| formula | symmetry | theory | remark | result |
|---|---|---|---|---|
| Al₄As₃Sb | No. 38 | PET-MAD-S 1.6+D3(BJ) (machine-learned potential) | without LO-TO splitting | highest optical phonon frequency at Γ 376 cm-1 |
| K₂ClBr | No. 166 | DFT (LDA) | - | average volume per atom 30.0 Å³ per atom |